DFT results

compound, symmetry, case, experimental value, theory, remark, result
trigonal TaPt2S4Se2, P-3m1, -, -, SCAN, -, density of states within about 0.2 eV of the Fermi level 0.297 states/eV per atom
tetragonal WVN2, P4/mmm, in the ZrVN2 lattice, -, AM05, -, density of states within about 0.2 eV of the Fermi level 0.842 states/eV per atom; mean Fermi velocity 3.849 10⁵ m/s
hexagonal BaSi2, P6/mmm, at a pressure of 2 GPa, -, r²SCAN+D3(BJ), -, density of states within about 0.2 eV of the Fermi level 0.541 states/eV per atom
trigonal Pb2Si3C4Ge, P3m1, -, -, revPBE, -, density of states within about 0.2 eV of the Fermi level 0.151 states/eV per atom
orthorhombic SbB3N4, Pmm2, -, -, LDA, -, density of states within about 0.2 eV of the Fermi level 0.213 states/eV per atom
Fe5Pd, P-3m1, on the lattice of Fe5Ni, -, PBE, -, density of states within about 0.2 eV of the Fermi level 1.373 states/eV per atom; spin polarisation near the Fermi level -51.77 %; largest spin moment on one atom 2.664 μB
orthorhombic TiWSiGe, Pmm2, -, -, LDA+SOC, -, density of states within about 0.2 eV of the Fermi level 0.425 states/eV per atom
hexagonal CoS, P6_3/mmc, at a pressure of 2 GPa, -, LAK, -, density of states within about 0.2 eV of the Fermi level 0.513 states/eV per atom; mean Fermi velocity 3.669 10⁵ m/s
Au4N3Br2Cl, C2, +3% uniaxial strain along [100], -, PBE, doubtful, density of states within about 0.2 eV of the Fermi level 0.314 states/eV per atom
trigonal HfW2CN2, P-3m1, -, -, r2SCAN, -, density of states within about 0.2 eV of the Fermi level 0.430 states/eV per atom
θ-CuGa2, -, (001) plane strained biaxially by +4.5%, -, PBEsol, -, "density of states within about 0.2 eV of the Fermi level 0.313 states/eV per atom; mean in-plane stress, positive in tension 5.157 GPa"
tetragonal Li4ReO4, I4/m, -, -, PBE, -, density of states within about 0.2 eV of the Fermi level 0.211 states/eV per atom; spin polarisation near the Fermi level 13.17 %; largest spin moment on one atom 0.142 μB
cubic Sc3AlN, Pm-3m, in the Sc3InN lattice, "unstrained Sc3AlN (cubic, Pm-3m): Young's modulus = 249 GPa", r2SCAN, -, density of states within about 0.2 eV of the Fermi level 0.478 states/eV per atom; shear modulus (Hill average) 84.80 GPa; Young's modulus (Hill average) 198.4 GPa; elastic constant C11 209.3 GPa; elastic constant C12 45.60 GPa; elastic constant C44 86.81 GPa
PdCo3Ge2Si2, Pm, -, -, revPBE, -, density of states within about 0.2 eV of the Fermi level 0.481 states/eV per atom
1T-NbSe2, -, "-3% (0001) biaxial strain, out-of-plane dimension fixed", -, PBE+D3(BJ), -, "density of states within about 0.2 eV of the Fermi level 0.510 states/eV per atom; mean Fermi velocity 5.682 10⁵ m/s; energy relative to the unstrained cell 22.82 meV/atom; mean in-plane stress, positive in tension -6.403 GPa"
Al2NAs, P-4m2, -, -, LDA, -, density of states within about 0.2 eV of the Fermi level 0.236 states/eV per atom; mean Fermi velocity 5.082 10⁵ m/s